DFT results

formula; space group; theory; result
MgBe2Te3; Cc; r2SCAN+rVV10; bulk modulus 52 GPa
Li23TlNb8O32; No. 8; HSE06 hybrid DFT; volume 9.9 Å³/atom